## tetragonal YTi2Rh3 (P4/mmm)
r2SCAN results
formation energy from the elements: -0.8 eV/atom

## tetragonal YB2 (I4/mmm)
RPA@r2SCAN results
remark: doubtful: it includes the strain energy of another functional's geometry
formation energy from the elements: 0.3 eV/atom

## rhombohedral KIBr2 (R-3m)
PBEsol results
formation energy from the elements: -1.1 eV/atom

## Sn3Ge3Si2 (Pmm2)
r2SCAN results
formation energy from the elements: 0.1 eV/atom

## monoclinic In2Ga4Sb5P (Cm)
PET-OMAD-S (machine-learned potential) results
formation energy from the elements: -0.1 eV/atom

## rhombohedral Sn3Si11 (R3m)
PET-OMAD-S (machine-learned potential) results
formation energy from the elements: 0.1 eV/atom

## trigonal SrMgAu2Ge2 (P-3m1)
HSE06 results
remark: doubtful: it includes the strain energy of another functional's geometry
formation energy from the elements: -0.5 eV/atom

## monoclinic Cu2NiSiS3Te (Cm)
PBEsol results
formation energy from the elements: -0.3 eV/atom

## rhombohedral MgCd6Se6Te (R3m)
optB86b-vdW results
remark: doubtful: it includes the strain energy of another functional's geometry
formation energy from the elements: -0.6 eV/atom

## Ti2AlO (P63/mmc)
PBEsol results
formation energy from the elements: -1.6 eV/atom

## VHfTaC3 (P-3m1)
PET-OMAD-S (machine-learned potential) results
formation energy from the elements: -0.7 eV/atom

## hexagonal RhCu3 (P-6m2)
mBEEF results
formation energy from the elements: 0.1 eV/atom